Simulation summary

Within DFT-r2SCAN, Li6SbBi [R-3m] is found to have a hole eff. mass (directional harmonic avg.) of 0.252 mₑ. Al2 O6 Si1 Zn1 [No. 164] (at 1.5 GPa) was studied in DFT (LDA), where its hole eff. mass (directional harmonic avg.) equals 1.355 mₑ. B2 Ga3 N5 [No. 119] (+3% shear strain between [001] and [110]) was studied in LAK, where its hole eff. mass (directional harmonic avg.) equals 0.532 mₑ, its ΔE vs. the undeformed cell equals 4.726 meV per atom and its shear stress τ equals 5.571 GPa. willemite-II Si₃N₄ (-1.2% biaxial strain in the (111) plane) was studied in GFN1-xTB (tight binding) (remark: doubtful), where its hole eff. mass (directional harmonic avg.) equals 2.359 mₑ. Ge1 Mg2 O6 W1 [No. 146] was studied in revPBE (remark: doubtful), where its hole eff. mass (directional harmonic avg.) equals 1.682 mₑ. Within DFT (LDA), As1 Li3 O4 [No. 31] is found to have a hole eff. mass (directional harmonic avg.) of 2.857 mₑ. Within GFN1-xTB (tight binding), Mo4 S3 Se4 Te1 [No. 8] (+1.6% uniaxial strain along [010], other dimensions held) is found to have a hole eff. mass (directional harmonic avg.) of 2.141 mₑ. Within DFT-r2SCAN, yttrium ytterbium aluminum oxide (YYbAl₂O₆) [No. 164] (+3.6% shear strain between [1-100] and [0001]) (remark: 4f levels left out) is found to have a hole eff. mass (directional harmonic avg.) of 1.181 mₑ. C1 O4 Si1 [No. 216] was studied in DFT (LDA) (remark: doubtful), where its hole eff. mass (directional harmonic avg.) equals 1.362 mₑ. Cu2SiO3 [Cmc21] was studied in DFT-PBEsol (remark: doubtful), where its hole eff. mass (directional harmonic avg.) equals 2.130 mₑ. Within TPSS, magnesium tin oxide (MgSn₅O₆) [No. 6] is found to have a hole eff. mass (directional harmonic avg.) of 0.820 mₑ. cesium sodium fluoride (CsNaF₂) [No. 123] was studied in mBJ (remark: doubtful), where its hole eff. mass (directional harmonic avg.) equals 1.630 mₑ.